compound  symmetry  case  functional  remark  result
(2×1)-reconstructed Ge(100) surface with each dimer atom capped by a single H  -  band of the skeletal bend at N bonded to two C and Hf (mixed with the torsion of CH3 bonded to C; skeletal bend at Hf bonded to Ge and three N; the lower in wavenumber of 2 such; one mode per cell) at the reacting site after the step Ge-H* + Hf(NEtMe)4 → Ge-Hf(NEtMe)3* + HNEtMe, 1.3 nm² cell  r²SCAN+rVV10  the product may have lower forms  fraction of the band's vibrational character from the assigned motion 36 %
bare amorphous Al2O3  -  surface Al atom (bonded to 4 O, and to Cl of the adsorbate; 1.0 Å below the adsorbate-free surface's top heavy atom) beside intact adsorbed ZrCl4, coverage 0.90 per nm²  HSE06 ΔSCF on r²SCAN+rVV10 geometries  its lab check passed, but had no case like this; one small patch, and a learned potential made the glass; its calibration, in a metal, may not carry over; at best metastable, as a reacted form is lower  Al 2p3/2 BE (vs. E_vac of the adsorbate-free surface, one-point calibration to experiment) 80.52 eV
amorphous InGaO_x (In/Ga = 1/5)  -  O atom (bonded to 1 In and 2 Ga; 2.89 Å from the defect) at an O vacancy (charge 0; the missing O was bonded to 3 Ga; nearest metals Ga at 1.4 Å, Ga at 1.6 Å, Ga at 2.8 Å, Ga at 3.2 Å and Ga at 3.4 Å)  LAK on r²SCAN geometries  such values missed their lab check; a learned potential made the glass; the sign means little, as η is near 1  ¹⁷O quadrupolar coupling constant C_Q 4.40 MHz
unmodified NiAl (110) surface  -  ordered monolayer of the phosphonic acid C4H11O3P (R-PO(OH)2 → RPO3H* + ½ H2, R = butyl), 4.33 molecules per nm², 1 per cell  optB88-vdW on rev-vdW-DF2 geometries  not checked against measurements  monolayer formation energy per molecule from the uncoated substrate and the vapor (negative values favorable) -2.93 eV
B on Si's site near the interface of pseudomorphic Si0.75Ge0.25 on Si(001)  -  3.4 Å into the Si0.75Ge0.25 from interface 1  HISS  one site in one model; shallow levels aren't counted  charge state stable throughout the band gap of Si0.75Ge0.25 -1 e
the gas-phase addition WOF4 + N2H4 → W(NH2NH)(OH)F4  -  -  r²SCAN-D4//ωB97X-D3(BJ)  not checked against measurements  298 K reaction enthalpy -44.6 kJ mol⁻¹
ruthenium monosilicide  Pm-3m  dissolved Y, rich limits set by the pure elements or spontaneous vacancies, ignoring other compounds  PBEsol on r²SCAN geometries  the same calculation in r2SCAN missed its lab check; may not be converged with the cell's size; this route is in doubt  equilibrium activation energy for diffusion by the Ru vacancy mechanism, relative to its most stable site (Ru-rich limit) 7.24 eV; activation energy for Ru-vacancy-mediated diffusion at equilibrium under Si-rich conditions, referenced to the most stable site 4.48 eV
amorphous indium gallium zinc oxide with an atomic ratio of In:Ga:Zn = 2:3:1  -  In atom (bonded to 6 O; 2.62 Å from the defect) at interstitial H (charge +1; as a hydroxyl; nearest metals Ga at 2.3 Å, Ga at 2.6 Å, In at 2.6 Å, In at 3.0 Å and Ga at 3.0 Å)  r2SCAN  not checked against measurements; a learned potential made the glass; without the cell's charged background, about 0.2 eV higher per unit of positive charge; with the core hole its sign may differ  In 1s binding energy shift in the initial-state approximation, relative to the In mean in the pristine film 0.58 eV; defect-induced initial-state shift in the In 1s binding energy of the same atom 0.28 eV
amorphous GaZnO_x (Ga/Zn = 1/1)  -  O atom (of a hydroxyl; neighbours Ga at 1.88 Å (which has 5 O), Zn at 2.02 Å (4 O); H at 0.994 Å; 0.99 Å from the defect) at interstitial H (charge +1; as a hydroxyl; nearest metals Zn at 2.2 Å, Ga at 2.3 Å, Zn at 2.4 Å, Zn at 2.6 Å and Ga at 2.6 Å)  LAK on r²SCAN geometries  such values missed their lab check; a learned potential made the glass; the sign means little, as η is near 1  ¹⁷O quadrupolar coupling constant C_Q -5.22 MHz; asymmetry parameter of the nuclear quadrupole interaction 0.80
CH2NCH* → CH2NC* + H* step on the (001) face of Al/Cu-terminated η2-CuAl, indexed with b < c < a  -  -  rev-vdW-DF2  -  transition-state C–H bond length for the bond being broken 1.68 Å; ν‡ (magnitude of the imaginary frequency, fixed slab) 553 cm^-1; q_Bader(ads) at the TS -1.56 e; ZPE correction to the forward barrier -0.17 eV
amorphous GaZnO_x (Ga/Zn = 5/1)  -  O atom (bonded to 3 Ga; 2.47 Å from the defect) at interstitial H (charge -1; as H on metal; nearest metals Ga at 1.6 Å, Ga at 2.1 Å, Ga at 2.5 Å, Ga at 3.0 Å and Ga at 3.7 Å)  LAK on r²SCAN geometries  such values missed their lab check; a learned potential made the glass; usually not the lowest form at this charge; includes a lasting rearrangement of the glass  ¹⁷O quadrupolar coupling constant C_Q 5.46 MHz
a-HfO2 on a-SiO2  -  O atom (bonded to 1 H at 0.97 Å and 2 Hf at 2.13 to 2.23 Å; bonded to the added H; 2.2 Å into the amorphous HfO2 from the interface) at interstitial H (charge +1; 1.3 Å into the amorphous HfO2 from the interface) in a stack  HSE06  one small model of the interface; includes a wider rearrangement of the stack  IAO atomic charge of oxygen in the electronic ground state -0.78 e
AlN with dual cation substitution by Mg (16.7%) and Si (16.7%) in the layered-hexagonal (h-BN-type) phase, layers held planar  -  clamped to the wurtzite phase's (0001) plane at -2% biaxial strain, one quasi-random Al32Mg8Si8N48 cell  r²SCAN+rVV10  -  CN_eff(Al) 3.3; mean Al bond length 1.786 Å; CN_eff(Mg) 3.6; mean Mg bond length 1.924 Å; CN_eff(Si) 3.3; mean Si bond length 1.684 Å
a-SiO2 with OH coverage of 4.1 nm⁻²  -  O atom (bonded to C and Hf; one of 4 alike) of intact adsorbed Hf(OEt)4, coverage 0.34 per nm²  r²SCAN on r²SCAN+rVV10 geometries  one small patch, and a learned potential made the glass; the surface is metastable, as it has a lower form; at best metastable, as a reacted form is lower  initial-state Bader charge of O (no core hole) -1.23 e; net Bader charge of the core-ionized oxygen atom, core-hole charge included -0.70 e; adsorbate Bader electron gain in the core-hole state (overstates charge transfer) 0.07; spread of the O 1s initial-state shifts across like atoms (highest minus lowest) 0.27 eV
monoclinic HfO2  P21/c  Ba on Hf's site next to S on O's site, in its lowest form at each charge  HSE06  its two charges lie on unlike sites or axes; not checked against measurements  (0/-2) charge transition level above the VBM at -1.5% hydrostatic volume change 2.801 eV; (0/-2) charge transition level above the VBM at +1.5% hydrostatic volume change 2.747 eV; defect level E(0/-2) − Ev, (001) biaxial strain of -2% 3.016 eV; defect level E(0/-2) − Ev, (001) biaxial strain of +2% 2.603 eV; (0/-2) charge transition level above the VBM at -1% strain under uniaxial stress along [100] 2.789 eV; (0/-2) charge transition level above the VBM at +1% strain under uniaxial stress along [100] 2.753 eV
gaseous AuBr  -  name: gold monobromide  binary-encounter-Bethe (BEB) theory on G0W0 levels//ωB97X-D3(BJ)  not checked against measurements  total cross section for ionization by electron impact at 10 eV 0.0606 Å²; total cross section for ionization by electron impact at 12 eV 0.851 Å²; total cross section for ionization by electron impact at 15 eV 2.68 Å²; total cross section for ionization by electron impact at 20 eV 5.34 Å²; total cross section for ionization by electron impact at 30 eV 8.55 Å²; total cross section for ionization by electron impact at 50 eV 10.8 Å²
wurtzite ZnO(10-10) fluorinated to 11.9 F/nm²  -  Cl atom (in Cl4Ta; bonded to Ta; one of 2 alike) of reacted TaCl5 (split into Cl4Ta (on F, O and Zn) and Cl (on Zn)), coverage 0.75 per nm²  r²SCAN+rVV10  the surface is metastable, as it has a lower form; other products may be lower  Cl–Ta bond length 2.27 Å; height relative to the topmost heavy atom of the surface before adsorption 2.0 Å
transgranular (lattice) diffusion of N in fcc Ag  -  -  RPBE  the same calculation in r2SCAN missed its lab check  activation energy for diffusion (including any defect formation energy) 0.50 eV
amorphous GaZnO_x (Ga/Zn = 1/5)  -  O atom (bonded to 4 Zn at 1.94 to 1.97 Å), defect-free, quenched sample 3  r2SCAN  such values missed their lab check; a learned potential made the glass  ¹⁷O quadrupolar coupling constant C_Q 1.71 MHz; asymmetry parameter of the nuclear quadrupole interaction 0.71
H/Si(100)-(2×1) with one H at each end of every dimer  -  reaction Si-H* + PO(OMe)3 → Si-PO(OMe)2* + MeOH (ligand exchange on a hydrogen-ended surface), 1.18 nm² cell  HSE06-D3(BJ)//r²SCAN+rVV10 with a ωB97M-V cluster correction  not checked against measurements  pre-reaction adsorption energy (negative = energetically favorable) -0.58 eV; ΔE_rxn (separated reactants → separated products) 0.31 eV; reaction energy from isolated reactants to adsorbed products (before desorption) 0.05 eV; gaseous product desorption energy 0.26 eV
a shorted capacitor of wurtzite Al0.67Sc0.33N (0001) between Pt(111) electrodes  -  8 cation planes thick, ordered alloy with zigzag chains of the rarer cation, fcc Pt strained to fit the film, abrupt single-domain model, polarized from bottom to top, with one N vacancy in the layer of cation plane 2 from the bottom, one per 55 Å², neutral cell, planes counted from the interface that the polarization points away from  r²SCAN+rVV10  not checked against measurements  mean Bader charge per cation in cation plane 1 2.21 e; mean Bader charge per cation in cation plane 2 2.00 e; mean Bader charge per cation in cation plane 3 2.23 e; mean Bader charge per cation in cation plane 4 2.23 e; mean Bader charge per cation in cation plane 5 2.23 e; mean Bader charge per cation in cation plane 6 2.23 e
CoH(PF3) adsorbed on the Co/Si termination of CoSi2(110)  -  -  optB88-vdW//rev-vdW-DF2  the same calculation in rev-vdW-DF2 missed its lab check  formation energy w.r.t. Co(s) + HF(g) + PH3(g) + H2(g) -3.38 eV
a bilayer of SnSSe (S-Sn-Se from the bottom) on ZrSe2 in AbC AbC stacking  -  sites lettered from the bottom, anions in capitals, strained to a common lattice  rev-vdW-DF2  not checked against measurements  valence band edge Ev relative to the vacuum above the top surface -5.560 eV; conduction band minimum relative to the top vacuum level -5.373 eV
one Si atom on free-standing monolayer h-BN with a single B vacancy  -  where it lands  r²SCAN+rVV10  -  out-of-plane distance from the sheet's midplane 0.87 Å; partial charge on Si (Bader) 2.31 e; local magnetic moment of Si (PAW sphere) 0.25 μB; closest Si···N contact distance between guest and sheet 1.70 Å; maximum atomic displacement Δr_max within the membrane 0.89 Å; total magnetic moment μ_tot (spin contribution) 1 μB